First-principles data

mBEEF run on CoNi2Ga in P4/mmm, No. 123 finished: electronic DOS in a window of about ±0.2 eV centered on the Fermi energy = 0.531 states/eV per atom, average vF = 2.935 10⁵ m/s, spin polarization near the Fermi level = -59.84 %, maximum local spin moment = 1.740 μ_B